1. Cu<sub>2</sub>CdSnS<sub>2</sub>Te<sub>2</sub> [Fmm2, No. 42], under 2 GPa pressure: AM05 N(E) within ~0.2 eV of E<sub>F</sub> 0.063 states/eV per atom
2. MgYInCu [F-43m, No. 216]: r2SCAN N(E) within ~0.2 eV of E<sub>F</sub> 0.324 states/eV per atom, average Fermi velocity 8.062 10⁵ m/s, ħω_p (directional average) 5.279 eV, ⟨ρλ⟩ (orientational average) 15.03 10⁻¹⁶ Ω m²